Calculated properties

| Crystal | System | Method | Remark | C_Q (e²qQ/h) of ¹⁷O [MHz] |
|---|---|---|---|---|
| InGaZnO₄ (amorphous) | O atom (bonded to 1 In, 1 Ga and 2 Zn; 3.43 Å from the defect) at interstitial H (charge +1; as a hydroxyl; nearest metals Zn at 2.4 Å, Zn at 2.5 Å, Zn at 2.6 Å, In at 2.7 Å and Zn at 2.9 Å) | HSE06 on r2SCAN geometries | such values missed their lab check; a learned potential made the glass; includes a lasting rearrangement of the glass | 3.85 |